Formula; Space group; Theory; Energy of formation [eV per atom]
Ge1 Si3 Ti2 V2; Pm; r²SCAN; -0.52